compound & space group & system & method & c-axis resistivity scaling figure of merit (ρ$_{0λ}$) [10⁻¹⁶ Ω m²] \\
\hline
Mo2 Ti1 & P4/nmm, #129 & - & r2SCAN meta-GGA & 13.65 \\
Cu2 Mo1 Ti3 & P$\bar{3}$m1, #164 & - & r2SCAN meta-GGA & 9.938 \\
C3 Hf1 V2 & P$\bar{3}$m1, #164 & - & r2SCAN meta-GGA & 17.94 \\
MgAl5 & P-6m2 & - & GGA-PBEsol & 7.332 \\
In3 Ni2 Sr1 & P6/mmm, #191 & - & r2SCAN meta-GGA & 9.768 \\
MgCu & P4/mmm & - & r2SCAN+D3(BJ) & 8.329 \\
Cu1 Hf1 Zn4 & P6/mmm, #191 & constrained to the HfPdZn$_{4}$ lattice & r2SCAN meta-GGA & 8.034 \\
La2 Si2 Te1 & R$\bar{3}$m, #166 & constrained to the La$_{2}$Ge$_{2}$Te lattice & GGA-PBEsol & 105.7 \\